Simulation summary

Formula  Symmetry  System  Method  Theoretical smallest valence-to-conduction band gap at the same k-point [eV]
Al2GaAs3  I-4m2, tetragonal  +2% (001) biaxial strain, out-of-plane dimension fixed  GW (G0W0@PBE)  1.532